ferroelectric orthorhombic hafnium dioxide, (Y_Hf–Zr_Hf) defect complex, charge +1, spin 1, about C1 symmetry, nucleus: O with 3 Hf at 2.13 to 2.27 Å and 1 O at 2.34 Å, with the most spin by DD-PBE0 on HSE06 geometries (remark: the electron may be partly the host's own) → ¹⁷O isotropic hyperfine coupling constant -25.2 MHz, uniaxial hyperfine constant b of the oxygen-17 nucleus (A∥ = a + 2b) -44.5 MHz, e²qQ/h for ¹⁷O -8.63 MHz, ∫(ρ↑ − ρ↓) dV over the atom's Voronoi cell 0.570 electrons
θ-Al2O3 (C2/m), Mg on Al's site next to interstitial H, charge -1, spin 1/2, on the Al site with 6 O at a mean 1.93 Å, about C1 symmetry, nucleus: O with 3 Al at 1.79 to 1.95 Å and 1 Mg at 2.07 Å, 2.3 Å from the atom with the most spin by r2SCAN on HSE06 geometries (remark: this charge is never the stable one; in a test radical the isotropic part was over 25% off the all-electron value) → ¹⁷O isotropic hyperfine coupling constant -32.2 MHz, uniaxial hyperfine constant b of the oxygen-17 nucleus (A∥ = a + 2b) -5.74 MHz